Compound & Symmetry & Case & Theory & Isotropic ¹⁴N hyperfine coupling a [MHz] & Axial ¹⁴N hyperfine coupling b (A∥ = a + 2b) [MHz] & Quadrupole coupling eQVzz/h of ¹⁴N [MHz] & Field-gradient asymmetry η & Net spin on the atom (in its Voronoi cell) [electrons] & Net s spin on the atom (in its PAW sphere) [electrons] \\
\hline
wurtzite aluminium nitride & P6$_{3}$mc & Li-vacancy pair (Li$_{Al}$–V$_{N}$), charge -2, spin 1/2, about Cs symmetry, nucleus: N with 4 Al at 1.86 to 1.94 Å, 4.79 Å from the atom with the most spin, mean of 2 alike & HSE06 & 24.8 & 1.91 & 0.13 & 0.64 & 0.050 & 0.008 \\